First-principles data

Crystal  System  Functional  Remark  Result
clean Ag(111)  Cl atom (in Cl4Mo; bonded to Mo, and to Ag of the surface; one of 3 alike) of the adsorbed product of the step MoCl5 → MoCl4* + Cl*, adsorbed at a surface density of 0.87 × 10¹⁴ per cm²  r²SCAN+rVV10  may be in another magnetic state; the product may have lower forms  bond length Cl-Mo 2.44 Å; bond length Cl-Ag (to the surface) 2.66 Å; height above the adsorbate-free surface's top heavy atom 2.4 Å
Ge(111) slab with every first-layer Ge singly terminated by H  Cl atom (in ClMoO2; bonded to Mo) of the adsorbed product of the step Ge-H* + MoO2Cl2 → Ge-MoO2Cl* + HCl, adsorbed at a surface density of 0.80 × 10¹⁴ per cm²  r²SCAN+rVV10  the product may have lower forms  bond length Cl-Mo 2.26 Å; height above the adsorbate-free surface's top heavy atom 3.5 Å